{"compound": "WBI2Cl4", "space_group": "Pmma", "system": "transition: Néel", "method": "r²SCAN+U+rVV10 fit to orders", "Curie–Weiss temperature ΘCW from exchange parameters fitted to magnetic orderings [K]": -924, "spin-wave bandwidth (total-energy mapping method) [meV]": 135, "magnon speed from a fit to the energies of magnetic configurations [km/s]": 66.7}
{"compound": "α-chromium sesquioxide", "system": "transition: Néel", "method": "r²SCAN fit to orders", "Curie–Weiss temperature ΘCW from exchange parameters fitted to magnetic orderings [K]": -322, "spin-wave bandwidth (total-energy mapping method) [meV]": 76, "magnon speed from a fit to the energies of magnetic configurations [km/s]": 16.9, "experiment": "Curie-Weiss temperature = -485 K (Al2O3 type)"}
{"compound": "FeThI5Br", "space_group": "Cc", "system": "transition: Néel", "method": "r²SCAN+U fit to orders", "Curie–Weiss temperature ΘCW from exchange parameters fitted to magnetic orderings [K]": -2}
{"compound": "manganomanganic oxide (Mn3O4)", "space_group": "I41/a", "system": "transition: Curie", "method": "r²SCAN+U fit to orders", "Curie–Weiss temperature ΘCW from exchange parameters fitted to magnetic orderings [K]": -88, "experiment": "Mn3O4 (hausmannite, I41/amd): Curie-Weiss temperature = -564 K (approximate Curie-Weiss fit at high temperature)"}
{"compound": "KMn2CrO6", "space_group": "Cmcm", "system": "transition: Curie", "method": "r²SCAN+U fit to orders", "Curie–Weiss temperature ΘCW from exchange parameters fitted to magnetic orderings [K]": 92, "spin-wave bandwidth (total-energy mapping method) [meV]": 33}
{"compound": "CoMnVN3", "space_group": "Cm", "system": "transition: Néel", "method": "r²SCAN fit to orders", "Curie–Weiss temperature ΘCW from exchange parameters fitted to magnetic orderings [K]": -1217}
{"compound": "Bi2Fe4O9", "space_group": "Pbam", "system": "transition: Néel", "method": "r²SCAN+U fit to orders", "Curie–Weiss temperature ΘCW from exchange parameters fitted to magnetic orderings [K]": -888}
{"compound": "Be2MnI6", "space_group": "Ibam", "system": "transition: Néel", "method": "r²SCAN+U+rVV10 fit to orders", "Curie–Weiss temperature ΘCW from exchange parameters fitted to magnetic orderings [K]": -438, "spin-wave bandwidth (total-energy mapping method) [meV]": 45, "magnon speed from a fit to the energies of magnetic configurations [km/s]": 21.3}